First-principles data

We ran DD-RSH-CAM on a tungsten-on-lanthanum antisite defect in W2LaRbO8 (space group C2/m, no. 12) and found that its transition level above valence band (0/-2) is 4.97 eV, its transition level below conduction band (0/-2) is 1.73 eV, its transition level above valence band (-2/-3) is 5.81 eV and its transition level below conduction band (-2/-3) is 0.89 eV.